First-principles data

Task: estimate the PBE result for Cd4SSeTe2 in R3m (ε_biax = +1.5% in the (0001) plane).
Answer: lattice constant a 4.554 Å, lattice constant c 43.47 Å, density 5.205 g/cm³, mean distance to the nearest neighbour 2.713 Å, shortest distance from Te to its first shell of neighbours 2.828 Å and longest distance from Te to its first shell of neighbours 2.862 Å